Computed values

When the (12̄0) surface of triclinic Gd₄Hf₃O₁₂ in P1̄, triclinic (O-terminated, with O, O and O beneath) is calculated with r²SCAN, the local magnetic moment of the topmost Gd atoms is 6.83 Bohr magnetons.
When the (0001) surface of 1T-VSe2 in P-3m1 (ending in Se over V) is calculated with r²SCAN+rVV10, the local magnetic moment of the topmost V atoms is 1.24 Bohr magnetons.
When the (001) surface of GdCu2Si2 in I4/mmm (ending in half a plane of Gd over Si) is calculated with r²SCAN, the local magnetic moment of the topmost Gd atoms is 7.10 Bohr magnetons.
We ran r²SCAN on the (010) surface of orthorhombic GdRhIn₂ in Cmcm, orthorhombic (Gd-terminated, with 2 In beneath) and found that its local magnetic moment of the topmost Gd atoms is 7.10 Bohr magnetons.
We ran r²SCAN+U on the (0001) surface of rhombohedral FeCrO₃ in R3̄, rhombohedral (Fe-terminated, with 3 O beneath) and found that its local magnetic moment of the topmost Fe atoms is 3.54 Bohr magnetons and its local magnetic moment of the topmost Cr atoms is 2.25 Bohr magnetons.
When the (010) surface of monoclinic CuCo(PO₄)₂ in P2₁/m, monoclinic (O-terminated, with O and CuCoP₂O₄ beneath) is calculated with r²SCAN, the local magnetic moment of the topmost Co atoms is 2.80 Bohr magnetons.
When the (001) surface of tetragonal TmFe₂Si₂ in I4/mmm, tetragonal (terminated by half a plane of Tm, with Si beneath) is calculated with r²SCAN (remark: 4f moments left out), the local magnetic moment of the topmost Fe atoms is 2.50 Bohr magnetons.
We ran r²SCAN+U on the (101̄0) surface of trigonal MgZnMnF₆ in P3̄1c, trigonal (terminated by ZnF₂ (out of MgZnF₄), with MgF₂ (out of MgZnF₄) and Mn₂F₄ beneath) and found that its local magnetic moment of the topmost Mn atoms is 4.11 Bohr magnetons.
We ran r²SCAN+U on the (001) surface of orthorhombic NiTi₂O₅ in Cmcm, orthorhombic (terminated by half a plane of NiO, with O beneath) and found that its local magnetic moment of the topmost Ni atoms is 1.62 Bohr magnetons.
When the (001) surface of orthorhombic TaFeGe in Pnma, orthorhombic (Fe-terminated, with Ge beneath) is calculated with r²SCAN, the local magnetic moment of the topmost Fe atoms is 2.90 Bohr magnetons.
When the (001) surface of Al2Ti7O15 in C2/m (ending in half a plane of O over 2 O) is calculated with r²SCAN, the local magnetic moment of the topmost Ti atoms is 0.35 Bohr magnetons.
When the (100) surface of orthorhombic Ba₂TaO₅ in Pnma, orthorhombic (BaO₂-terminated, with O, Ta and Ba beneath) is calculated with r²SCAN, the local magnetic moment of the topmost O atoms is 0.02 Bohr magnetons.
When the (001) surface of Eu3Bi2S4F4 in I4/mmm (ending in BiS over S) is calculated with r²SCAN+rVV10, the local magnetic moment of the topmost Eu atoms is 6.64 Bohr magnetons.
When the (001) surface of tetragonal PuOF in P4/nmm, tetragonal (F-terminated, with Pu beneath) is calculated with r²SCAN, the local magnetic moment of the topmost Pu atoms is 4.30 Bohr magnetons.
When the (100) surface of MnFeB2 in P21/m (ending in FeB over MnB) is calculated with r²SCAN, the local magnetic moment of the topmost Fe atoms is 2.26 Bohr magnetons and the local magnetic moment of the topmost Mn atoms is 2.59 Bohr magnetons.
When the (001) surface of monoclinic Sr₆ScRu₂O₁₂ in C2/m, monoclinic (O-terminated, with 2 O beneath) is calculated with r²SCAN, the local magnetic moment of the topmost Ru atoms is 1.31 Bohr magnetons.
When the (010) surface of monoclinic Y₂CuFeO₆ in P2₁/c, monoclinic (terminated by 2 O, with Y beneath) is calculated with r²SCAN+U, the local magnetic moment of the topmost Cu atoms is 0.14 Bohr magnetons and the local magnetic moment of the topmost Fe atoms is 3.66 Bohr magnetons.
When the (110) surface of monoclinic GdBiO₄ in C2/c, monoclinic (O-terminated, with Bi beneath) is calculated with r²SCAN, the local magnetic moment of the topmost Gd atoms is 6.85 Bohr magnetons.
When the (211) surface of tetragonal MnF₄ in I4₁/a, tetragonal (F-terminated, with F and 3 F beneath) is calculated with r²SCAN+U, the local magnetic moment of the topmost Mn atoms is 2.34 Bohr magnetons.
We ran r²SCAN+rVV10 on the (101) surface of orthorhombic BaSrMnSe₃ in Pnma, orthorhombic (Mn-terminated, with 3 Se beneath) and found that its local magnetic moment of the topmost Mn atoms is 4.17 Bohr magnetons.
When the (100) surface of ε-Fe₅Al₈ (terminated by half a plane of Fe, with 2 Al beneath) is calculated with r²SCAN, the local magnetic moment of the topmost Fe atoms is 2.71 Bohr magnetons.
We ran r²SCAN on the (100) surface of monoclinic Na₂CuV₂O₄F₆·2H₂O in P2₁/c, monoclinic (F-terminated, with Na beneath) and found that its local magnetic moment of the topmost Cu atoms is 0.71 Bohr magnetons.
We ran r²SCAN on the (001) surface of tetragonal RbCaFe₄As₄ in P4/mmm, tetragonal (terminated by half a plane of Rb, with As beneath) and found that its local magnetic moment of the topmost Fe atoms is 2.86 Bohr magnetons.
When the (911̄) surface of monoclinic KCr₅S₈ in C2/m, monoclinic (terminated by CrS₃ (out of KCr₅S₈), with KCr₄S₅ (out of KCr₅S₈) and KCr₅S₈ beneath) is calculated with r²SCAN, the local magnetic moment of the topmost Cr atoms is 2.56 Bohr magnetons.